Calculated properties

Sc$_{3}$Ni$_{2}$Zn [P4/mmm] / HISS / density of states within about 0.4 eV of the Fermi energy 0.464 states/eV per atom